Task: estimate the r²SCAN result for Y2Ni5Cu5 [#47].
Answer: intrinsic resistivity at 300 K 16.1 μΩ-cm